Calculated properties

Formula & Space group & System & Theory & Remark & Defect formation energy [eV] \\
\hline
YScRhPt & P4mm & neutral Pt-on-Rh antisite, 32-atom cell, from the pure elements & GGA-PBEsol & - & -0.56 \\
La2Ru5Si4 & Fmmm & neutral H interstitial, 33-atom cell, from the pure elements & GGA-PBEsol & - & -0.60 \\
Ta2Pd & Fmmm & neutral Ta vacancy, 27-atom cell, Ta-rich & r²SCAN & - & 2.78 \\
Ni$_{7}$Si & Fm-3m, No. 225 & neutral vacancy on the Si sublattice (VSi), supercell size: 32 atoms, chemical potential limit: Ni-rich & SevenNet-l3i5 (machine-learned potential) & - & 1.29 \\
SrAu3Ag2 & P6/mmm & neutral Au vacancy, 36-atom cell, from the pure elements & r2SCAN+SOC & doubtful: it includes the strain energy of another functional's geometry & 1.11 \\
Sb$_{6}$S$_{2}$Se$_{2}$Te$_{5}$ & P-1, No. 2 & neutral Se on the Sb site (SeSb) (next to 1 S), 30-atom supercell, elemental reference states & PBEsol+D3(BJ) & doubtful: it includes the strain energy of another functional's geometry & 1.10 \\
NbPtB & Cmcm, No. 63 & neutral O interstitial (O$_{\mathrm{i}}$), 30-atom supercell, elemental reference states & HSE06 & doubtful: it includes the strain energy of another functional's geometry & 0.89 \\
NiTeO$_{2}$ & R-3m, No. 166 & neutral vacancy on the O sublattice (VO), 32-atom supercell, elemental reference states & GGA-PBEsol & doubtful: two programs disagree under PBEsol & 0.90 \\
Ag$_{3}$CuIn$_{8}$ & P422, No. 89 & neutral Ag self-interstitial (Ag$_{\mathrm{i}}$), 24-atom supercell, elemental reference states & GGA-PBEsol & - & 0.92 \\
Te$_{3}$As$_{4}$ & C2/m, No. 12 & neutral As self-interstitial (As$_{\mathrm{i}}$), supercell size: 42 atoms, chemical potential limit: As-rich & PBEsol+D3 & doubtful: it includes the strain energy of another functional's geometry & 1.12 \\
ordered Sn$_{0.5}$Ge$_{0.25}$Si$_{0.25}$ & Ama2, No. 40 & neutral vacancy on the Ge sublattice (VGe), 32-atom supercell, elemental reference states & optPBE-vdW & doubtful: it includes the strain energy of another functional's geometry & -0.58 \\
Sc$_{3}$Ni$_{7}$P$_{4}$ & C2/m, No. 12 & neutral vacancy on the Ni sublattice (VNi) (site 4 of 4), 28-atom supercell, elemental reference states & r²SCAN & - & 1.26 \\